formula	symmetry	system	method	remark	result	lab value
InSb3Te6	Pm	sheet, 2 layers	LDA	doubtful	VBM depth below vacuum 4.76 eV	-
HgCd3Se2S2	Pm	-	Stillinger-Weber (force field)	-	mean atomic volume 26.3 Å3/atom	-
L12 FePd3	-	V_Fe^{×}, 32-atom cell	GGA-PBEsol	doubtful	total spin magnetic moment of the cell 30.02 Bohr magnetons	-
Sn3S4Se2	P-3m1	-	PBE+D3(BJ)	-	lattice parameter a 3.723 Å; c-axis length 17.76 Å	-
ordered Hf0.5Zr0.5C (11-20)	R-3m	6.6 Å film	GGA-PBEsol	doubtful	DOS near EF (about ±0.2 eV) 0.255 states/eV per atom	-
CsCl-type CoBe	-	-	r²SCAN	-	DOS near EF (about ±0.4 eV) 0.813 states/eV per atom; spin polarisation of the electronic states near the Fermi level -58.78 %; maximum local spin moment 0.504 Bohr magnetons	-
AgPt	P4/mmm	-	GGA-PBEsol	doubtful	DOS near EF (about ±0.4 eV) 0.743 states/eV per atom	-
hexagonal close-packed magnesium	-	H_i^{×}, 36-atom cell	PBE+D3	-	DOS near EF (about ±0.4 eV) 0.317 states/eV per atom	-
TiWO4 (001)	P2_1/c	7.4 Å film	PET-OMat-S (machine-learned potential)	-	surface energy 1.29 J m⁻²	-
Cu2Ni (100)	Immm	5.0 Å film	GGA-PBEsol	-	workfunction 4.60 eV	-
LiZnPTe4	I-4	-	HSEsol	-	theoretical Eg 1.02 eV	-
ordered AlP0.6As0.4	R3m	Sn_As (site 1 of 2), 1 in 8	PBE+D3(BJ)	doubtful: it includes the strain energy of another functional's geometry	substitution energy E_sub 2.43 eV	-
Ga2CaC2	P2/m	-	GGA-PBEsol	-	DOS near EF (about ±0.2 eV) 0.329 states/eV per atom	-
Pt3Ni3Sb2	P-4m2	neutral Sb vacancy (next to 4 Ni and 8 Pt), 32-atom cell, from the pure elements	GGA-PBEsol	-	formation enthalpy 0.60 eV	-
c-boron nitride (110)	-	5.1 Å film	LDA	-	electron affinity (EA) 4.33 eV	BN (cubic, F-43m): electron affinity -0.3 eV
SbI3Cl5F3	P1	-	r2SCAN+D3(BJ)-ATM	doubtful	orientationally averaged effective hole mass (harmonic average) 5.640 m0	-
Pa3Sb4	I-43d	-	SevenNet-l3i5 (machine-learned potential)	-	formation enthalpy -0.54 eV per atom	-
ordered Ga0.4Al0.6As	Cm	V_Al^{×} (site 2 of 3), 30-atom cell, from the pure elements	LDA	doubtful: it includes the strain energy of another functional's geometry	formation enthalpy 3.89 eV	-
Si3Ge2Sn	Imm2	V_Ge^{×} (next to 4 Si), 30-atom cell	GGA-PBEsol	-	avg. 1NN radial relaxation around the defect (+ outward, − inward) -0.647 Å; largest displacement magnitude among host-lattice atoms 2.410 Å	-
iron rhodium	-	(110) film, about 11 Å thick	GGA-PBEsol	-	theoretical Eg 0.00 eV	-
beta-silicon nitride (0001)	P6_3/m	7.3 Å film	HSE06@PBE	-	VBM depth below vacuum 6.68 eV	-
Cs2FI	P4/mbm	-	PBE+D4	doubtful: it includes the strain energy of another functional's geometry	formation enthalpy -2.16 eV per atom	-
ZrTiN2	Pmmn	-	GGA-PBEsol	-	lattice parameter a 3.097 Å; unit-cell edge length b 4.413 Å; c-axis length 6.205 Å; mass density 6.544 g cm⁻³; average nearest-neighbor distance 2.148 Å; shortest interatomic distance 2.108 Å	-
A15 trimolybdenum silicide	-	V_Si^{×}, 32-atom cell	LDA	-	DOS near EF (about ±0.4 eV) 0.470 states/eV per atom	-
In4TeSe2S	Cm	sheet, 2 layers	r2SCAN+D3(BJ)	doubtful	VBM depth below vacuum 5.58 eV	-
Mo3C2P	R32	neutral Mo vacancy, 24-atom cell	GGA-PBE	-	DOS near EF (about ±0.4 eV) 0.397 states/eV per atom	-
Zr3Ti2VC6	C2/m	(010) surface, 4.8 Å film	r²SCAN	-	DOS near EF (about ±0.2 eV) 0.524 states/eV per atom	-
CoFeB	Fmmm	-	GGA-PBEsol	-	lattice parameter a 4.130 Å; unit-cell edge length b 6.944 Å; c-axis length 7.128 Å; mass density 8.161 g cm⁻³; average nearest-neighbor distance 2.105 Å; shortest interatomic distance 2.065 Å	-
In3As2Sb	I-4m2	(100) surface, 4.4 Å film	LDA	-	VBM depth below vacuum 4.97 eV	-
alpha-copper metavanadate (100)	P-1	13.3 Å film	LDA	doubtful	maximum local spin moment 0.228 Bohr magnetons	-
Be2CaGe2	P4/nmm	V_Ge^{×} (5-fold site), 30-atom cell, from the pure elements	PBE+D3	doubtful: it includes the strain energy of another functional's geometry	formation enthalpy 2.83 eV	-
Zn3BeS3Se (11-20)	R3m	7.5 Å film	GGA-PBEsol	-	VBM depth below vacuum 6.02 eV	-